{"formula": "aqueous [In(C4H5NO4)(H2O)3]⁺", "case": "octahedral, singlet, ligand bound by 1 amine N and 2 carboxyl O; ligand, in any protonation state: L-aspartate", "xc": "ωB97M-V/SMD//B3LYP-D4 with no outer waters", "lowest Wiberg bond index (WBI) among the In–carboxyl O bonds": 0.36, "highest WBI among the bonds from In to the ligand's carboxyl O atoms": 0.39, "Wiberg bond index (WBI) for In–N(amine)": 0.36, "smallest WBI between In and a coordinated water molecule": 0.30, "largest Wiberg index between indium and any aqua ligand": 0.31}
{"formula": "aqueous [In(C2O4)(OH)(H2O)3]", "case": "octahedral, singlet, ligand bound by 2 carboxyl O; ligand, in any protonation state: oxalate", "xc": "ωB97M-V/SMD//B3LYP-D4 with no outer waters", "lowest Wiberg bond index (WBI) among the In–carboxyl O bonds": 0.34, "highest WBI among the bonds from In to the ligand's carboxyl O atoms": 0.35, "Wiberg bond order of the In–hydroxide bond": 0.61, "smallest WBI between In and a coordinated water molecule": 0.26, "largest Wiberg index between indium and any aqua ligand": 0.27}